Compound; System; Theory; Remark; Energy of the parent bulk crystal relative to the bulk monoclinic (P21/c) phase [meV per cation]
isolated slab with 5 metal-atom layers built from bulk Fm-3m HfO2 in the (110) orientation; adsorbates: none, symmetry: constrained; one-shot HSE06 on r2SCAN+rVV10 orbitals and geometries; not checked against measurements; 238.1
vacuum-separated Hf0.5Zr0.5O2 (001) slab containing 4 cation planes and constructed from the non-centrosymmetric orthorhombic structure (space group Pca2_1); in-plane cell relaxed, areas from the as-cut cell, no adsorbates, polar axis along [001], Hf and Zr on alternating planes, faces identified by the as-cut polarization; r2SCAN on r2SCAN+rVV10 geometries; not checked against measurements; 55.3
freestanding ZrO2 membrane with (001) faces and 6 cation layers, derived from the centrosymmetric Pbcn polymorph; orientation given for a 5.0 × 5.6 × 5.2 Å bulk cell, each surface carrying 1 adsorbed H2O per 28 Å²; r2SCAN on r2SCAN+rVV10 geometries; not checked against measurements; 125.9